Simulation summary

tetragonal manganese cobalt gallium carbide (Mn$_5$Co$_2$GaC) (#107); r2SCAN; volume 12.4 Å^3/atom
RbYTe2 (R-3m); r2SCAN; volume 37.6 Å^3/atom
orthorhombic silver copper zirconium fluoride (AgCuZr$_2$F$_{11}$) (#65); r2SCAN; formation enthalpy -3.12 eV/atom
MnFeTi2O6 (P1); r²SCAN+U; volume 10.8 Å^3/atom
rhombohedral zirconium bromide (ZrBr) (#160); PBE; net magnetic moment μ 0.00 μ_B/atom
orthorhombic NbPtAl intermetallic (#63); r2SCAN; volume 15.7 Å^3/atom
Li2Pt3Cu (P63/mmc); r2SCAN; bulk modulus K 145 GPa
RbCdP (P-6m2); DD-RSH-CAM with spin-orbit coupling; theoretical E$_{gap}$ 1.04 eV